DFT results

Crystal	Case	Method	Remark	Result
gaseous TiEtCl2	name: dichloro(ethyl)titanium	ωB97M-V//ωB97X-D3(BJ)	not checked against measurements	vertical ionization energy 7.94 eV; adiabatic ionization energy 7.72 eV; vertical electron affinity 0.90 eV; adiabatic electron affinity (the anion is rearranged) 1.52 eV; anion vertical detachment energy (the anion is rearranged) 1.94 eV
gaseous GaMe3(AsH3)	name: (arsine)trimethylgallium	CCSD(T)//ωB97X-D3(BJ)	not checked against measurements	vertical ionization energy 9.14 eV; adiabatic ionization energy 8.11 eV
gaseous ZnMePh	name: methyl(phenyl)zinc	r2SCAN-D4//ωB97X-D3(BJ)	not checked against measurements	vertical ionization energy 8.68 eV; adiabatic ionization energy 8.30 eV
gaseous PdBr2	name: palladium dibromide	PBE0-D3(BJ)//ωB97X-D3(BJ)	not checked against measurements	vertical ionization energy 9.56 eV; adiabatic ionization energy (the cation is rearranged) 9.24 eV; vertical electron affinity 2.88 eV; adiabatic electron affinity 4.09 eV; anion vertical detachment energy 4.10 eV